Simulation summary

Zr2CIn MAX phase (P63/mmc) was studied in PBE, where its density of states within about 0.2 eV of the Fermi level equals 0.281 states/eV per atom.
Within optB88-vdW, Ca3TiCAs2 (P-6m2) (at 1 GPa) (remark: not the ground state) is found to have a net magnetic moment of 0.17 μB per atom.